DFT results

## C54 TiSi2 in Fddd, r2SCAN structure, axes a < b < c
PBEsol + Boltzmann transport with a constant relaxation time results
remark: the same calculation in r2SCAN missed its lab check on Hall coefficients for a constant mean free path; the mean Hall coefficient's sign depends on the scattering that is assumed
ordinary weak-field Hall coefficient at 295 K (negative if electron-like) (field along a): -0.035 ×10⁻¹⁰ m³/C
ordinary weak-field Hall coefficient at 295 K (negative if electron-like) (field along b): -1.32 ×10⁻¹⁰ m³/C
ordinary weak-field Hall coefficient at 295 K (negative if electron-like) (field along c): -0.754 ×10⁻¹⁰ m³/C
ordinary weak-field Hall coefficient at 295 K (negative if electron-like) (averaged over directions): -0.703 ×10⁻¹⁰ m³/C

## H$_3$O⁺-assisted hydrolysis of InCl$_2$(H$_2$O)–SbH$_2$ (a cluster mimicking InSb) at the In–Sb bond in water, hydrolytic pathway, 1 M etchant, 3 added explicit waters
PBE0-D3(BJ)/SMD//B3LYP-D4 results
remark: this method missed its lab check; the metal has fewer neighbors than in many solids, so may react far more easily than its film; the metal may hold too few waters; ωB97M-V's barriers on metals are below measured ones
Gibbs energy barrier at 25 °C (largest rise from the reactants or any minimum reached first): 98.8 kJ/mol
log10 of the Eyring rate per bond in s⁻¹ (25 °C, 1 mol/L of etchant): -4.5

## β-silicon nitride, silicon on the nitrogen site paired with the hydrogen interstitial (Si$_{\mathrm{N}}$–H$_{\mathrm{i}}$), charge -1, spin 1/2, on the N site with 3 Si at a mean 1.74 Å, about C1 symmetry, nucleus: Si with 3 N at 1.71 to 1.79 Å and 1 Si at 2.14 Å, 2.14 Å from the atom with the most spin
HSE results
remark: this charge is never the stable one; the isotropic part lacks core polarization
isotropic ²⁹Si hyperfine coupling a: 23.5 MHz
axial ²⁹Si hyperfine coupling b (A∥ = a + 2b): -2.33 MHz

## hydroxylated tetragonal SrTiO3(001), SrO-ended, with 3.3 OH that bridge two Sr and 3.3 lattice OH per nm², etch step *Sr + *OH + HCl(g) → *Sr-Cl + H2O(g) (HCl turning OH into H2O, with its Cl going to Sr), 1.21 nm² cell
ωB97M-V//r²SCAN+rVV10 results
remark: not checked against measurements; the surface is metastable, as it has a lower form
reaction energy (from the separated reactants to the separated products): -0.57 eV
reaction energy (from the separated reactants to the separated products, at the best site found): -1.15 eV
reaction energy (from the separated reactants to the adsorbed products, before desorption): -1.75 eV

## Y$_4$PdGa$_{12}$ in #229, r2SCAN lattice parameters and atomic positions
PBEsol + Boltzmann transport with a constant mean free path results
remark: not checked against measurements
transverse orbital magnetoresistance Δρ/ρ (averaged over three axes, with field times mean free path at 100 T nm): 8.6 %
transverse orbital magnetoresistance Δρ/ρ (averaged over three axes, with field times mean free path at 1000 T nm): 210 %
longitudinal orbital magnetoresistance Δρ/ρ (averaged over three axes, with field times mean free path at 100 T nm): 5.7 %
longitudinal orbital magnetoresistance Δρ/ρ (averaged over three axes, with field times mean free path at 1000 T nm): 47 %

## an adatom of Bi on free-standing monolayer GaSe
dielectric-dependent range-separated hybrid r²SCAN results
remark: the defect holds the carrier little better than the perfect sheet does; a charge is only barely stable; such values missed their lab check
transition level above valence band (0/-1): 3.65 eV
transition level below conduction band (0/-1): 0.08 eV
transition level relative to the vacuum level (0/-1): -3.14 eV

## 4H-silicon carbide in #186, phosphorus on the carbon site paired with a vacancy on the carbon sublattice (P$_{\mathrm{C}}$–V$_{\mathrm{C}}$), 4H polytype, charge +2, spin 1/2, on the quasi-cubic site of C and the quasi-cubic site of C, about C1 symmetry, nucleus: C with 4 Si at 1.85 to 1.90 Å, 3.68 Å from the atom with the most spin, mean of 2 alike
HSE results
principal ¹³C hyperfine value (smallest in size): 11.2 MHz
principal ¹³C hyperfine value (middle in size): 11.3 MHz
principal ¹³C hyperfine value (largest in size): 20.1 MHz
core-polarization part of the isotropic ¹³C hyperfine coupling: -2.60 MHz

## a free-standing (111) film of 2 cation layers cut from polar orthorhombic (Pca21) Hf0.5Zr0.5O2, polar axis c, Hf and Zr in alternate planes, with 4 H2O taken up on each face per 45 Å² cell
HSE06 on r²SCAN+rVV10 geometries results
remark: this method missed its lab check; some molecules are loosely bound and turn easily; sensitive to the arrangement of H; the k-mesh can miss a band edge
ionisation energy (from the bulk band edge, polarization's positive face): 6.43 eV
ionisation energy (from the bulk band edge, polarization's negative face): 6.81 eV